cuprite copper(I) oxide
functional: DFT-PBE
unit-cell edge length a: 4.295 Å
crystallographic density D$_x$: 5.996 g/cm3
average nearest-neighbor distance ⟨d$_{NN}$⟩: 1.860 Å
shortest nearest-neighbor distance: 1.860 Å
expt.: a = 4.26 Å (cubic), density 6.1 g/cm³ (Cu2O type, 293 K, X-ray density)

BiSnSbSe$_4$ [R3m]
functional: rev-vdW-DF2
unit-cell edge length a: 4.152 Å
length of lattice vector c: 39.16 Å

cubic lutetium dihydride, Ta dopant on a Lu site, site fraction 1/8
functional: DFT (r2SCAN)
unit-cell edge length a: 4.914 Å
mean dopant–neighbour distance over the 8 closest atoms: 1.978 Å
ΔV/V (per-atom volumes): -4.640 %

Sn2Ge4Se3Te3 [Cm], Bi substituting for Sn, 1 in 6
functional: DFT-PBEsol
unit-cell edge length a: 7.112 Å
b-axis lattice constant: 12.47 Å
length of lattice vector c: 7.402 Å
mean dopant–neighbour distance over the 6 closest atoms: 3.057 Å
ΔV/V (per-atom volumes): 0.076 %

fluorite-type CuAl$_2$, Zn dopant on a Cu site, site fraction 1/8
functional: DFT-PBEsol
unit-cell edge length a: 5.743 Å
mean dopant–neighbour distance over the 8 closest atoms: 2.548 Å
ΔV/V (per-atom volumes): 1.110 %

Ga$_2$NAs [P3m1]
functional: DFT-PBE
unit-cell edge length a: 3.646 Å
length of lattice vector c: 12.07 Å

4H-SiC [P63mc], P substituting for C (site 1 of 2), 1 in 16
functional: DFT-PBE
unit-cell edge length a: 3.137 Å
length of lattice vector c: 10.28 Å
mean dopant–neighbour distance over the 4 closest atoms: 2.182 Å
ΔV/V (per-atom volumes): 3.738 %

Ga$_2$NP [P$\bar{4}$m2], C dopant on a N site, site fraction 1/8
functional: DFT-PBE
unit-cell edge length a: 3.532 Å
length of lattice vector c: 5.136 Å
mean dopant–neighbour distance over the 4 closest atoms: 2.032 Å
ΔV/V (per-atom volumes): 0.157 %

TlY$_3$P$_4$ [Pm$\bar{3}$m]
functional: DFT-PBEsol
unit-cell edge length a: 5.631 Å

Ge$_2$SiC [P3m1]
functional: DFT (r2SCAN)
unit-cell edge length a: 3.558 Å
length of lattice vector c: 6.021 Å
crystallographic density D$_x$: 4.662 g/cm3
average nearest-neighbor distance ⟨d$_{NN}$⟩: 2.112 Å
shortest nearest-neighbor distance: 2.012 Å

cesium perrhenate [Fddd], Mo dopant on a Re site, site fraction 1/4
functional: DFT-PBEsol
unit-cell edge length a: 8.269 Å
b-axis lattice constant: 8.452 Å
length of lattice vector c: 14.66 Å
mean dopant–neighbour distance over the 4 closest atoms: 1.773 Å
ΔV/V (per-atom volumes): 0.186 %

In2PAs [P3m1], Ge substituting for P, 25% Ge
functional: DFT-PBE
unit-cell edge length a: 4.301 Å
length of lattice vector c: 7.092 Å
mean dopant–neighbour distance over the 4 closest atoms: 2.637 Å
ΔV/V (per-atom volumes): 1.564 %